First-principles data

At the PBE0-D3(BJ)/SMD//B3LYP-D4 with no outer waters level, [Ge(OH)₆]2- + C₆H₆O = [Ge(C₆H₅O)(OH)₅]2- + H₂O (aqueous) (ligand, in any protonation state: phenolate) (remark: not checked against measurements, and ωB97M-V/SMD's mean absolute error on binding constants is 9.3 log units) shows a log K at 25 °C of 0.5.
According to PBE0-D3(BJ)//ωB97X-D3(BJ), the gas-phase ligand exchange Rh(EtCp)(cod) + Al(CH3)3 → Rh(CH3)(cod) + Al(EtCp)(CH3)2 (cod: 1,5-cyclooctadiene) (remark: not checked against measurements) has a ΔHTS (298 K, singlet, step 1 of 2, vs. separated reactants) of 71.9 kJ mol⁻¹.
According to HSE, Ca on Al's site next to Ge on Al's site in alpha-Al2O3 in R-3c (in its lowest form at each charge) (remark: the supercell may bias an open shell's anisotropy; not checked against measurements) has a (+1/0) charge transition level above the VBM at -1.5% hydrostatic volume change of 0.686 eV, a (+1/0) charge transition level above the VBM at +1.5% hydrostatic volume change of 0.717 eV, a (+1/0) charge transition level above the VBM at -2% biaxial strain in the (001) plane of 0.698 eV, a (+1/0) charge transition level above the VBM at +2% biaxial strain in the (001) plane of 0.504 eV, a thermodynamic transition level (+1/0) relative to the valence band maximum, uniaxial stress along [100] giving -1% strain, energetically preferred orientation of 0.719 eV and a thermodynamic transition level (+1/0) relative to the valence band maximum, uniaxial stress along [100] giving +1% strain, energetically preferred orientation of 0.695 eV.
At the CCSD(T)//ωB97X-D3(BJ) level, the gas-phase proton-transfer reaction Ta(OH)Cl₄ + H₂O → Ta(OH)₂Cl₃ + HCl (remark: the same calculation in ωB97M-V missed its lab check on transition metals' reaction enthalpies) shows a heat of reaction ΔH at 298 K of -4.2 kJ mol⁻¹.